Calculated properties

Crystal	Case	Functional	Remark	Mean bond length of NH2 bound to 1 cation (at the face with the lower vacuum level) [Å]	Mean Bader charge of NH2 bound to 1 cation (at the face with the lower vacuum level) [e]	Mean bond length of O bound to 3 cations (at the face with the lower vacuum level) [Å]	Mean Bader charge of O bound to 3 cations (at the face with the lower vacuum level) [e]	Mean bond length of OH bound to 1 cation (at the face with the lower vacuum level) [Å]	Mean Bader charge of OH bound to 1 cation (at the face with the lower vacuum level) [e]
t-Hf<sub>0.5</sub>Zr<sub>0.5</sub>O<sub>2</sub> (112) slab in vacuum (P42/nmc, 8 cation layers)	indices defined for lattice constants 3.6, 3.6, 5.2 Å, hafnium and zirconium occupying alternate planes, double-sided adsorption with 1 NH<sub>3</sub> per side in a 37 Å² cell	r2SCAN+rVV10	not checked against measurements; it may have no barrier to the lower form; sensitive to the arrangement of H; only metastable	2.04	-0.58	2.09	-1.31	1.96	-0.65